1. tetragonal Mg2Cd3TeS4 [#119]: HSE06 calculated Eg 1.8 eV